Calculated properties

| formula | space group | system | functional | result |
|---|---|---|---|---|
| L12 TiPt3 | Pm-3m | nickel at the platinum position, 1/24 substitution | PBEsol | a 3.887 Å; average distance from the impurity site to the 12 nearest atoms 2.708 Å; relative change in mean atomic volume -0.866 % |
| Cd3Hg2Se2Te3 | Cm | Al substituting for Hg (next to 4 Te), 1 in 6 | r2SCAN | a 7.872 Å; unit cell dimension b 4.538 Å; lattice constant c 18.49 Å; average distance from the impurity site to the 4 nearest atoms 2.644 Å; relative change in mean atomic volume -0.491 % |